Computed values

formula; space group; system; method; phonon frequency below which 50% of the heat is carried for a grain size of 100 nm [cm⁻¹]; phonon frequency below which 90% of the heat is carried for a grain size of 100 nm [cm⁻¹]
Zn3Al2Te6; R3; at T = 300 K; r2SCAN+rVV10; 39; 80
Hf2ZrNi4Bi4; I-42m; at 600 K; r²SCAN; 50; 112